DFT (PBE) predicts that ZrN (P6$_{3}$/mmc) (remark: doubtful) has a mean Fermi velocity of 4.706 10⁵ m/s.